DFT results

Li2SiO3 (space group Cmc21, orthorhombic) was studied in DFT (r2SCAN), where its E_form equals -2.73 eV per atom. Measurements on Li2SiO3 (Cmc21) find a formation enthalpy of -1648.1 kJ/mol (298 K).
YW4C4 (space group I4/m, tetragonal) was studied in DFT (r2SCAN), where its E_form equals -0.18 eV per atom.
Within r2SCAN+U, CaV2O4 (space group P-1, triclinic) is found to have a G-modulus of 61 GPa and a Young's modulus of 159 GPa.
Within r2SCAN, for one domain at 0 K, LiErMgWN4 (space group Pc) is found to have a magnitude of the longitudinal piezoelectric coefficient d_33 along c of 94.5 pC/N.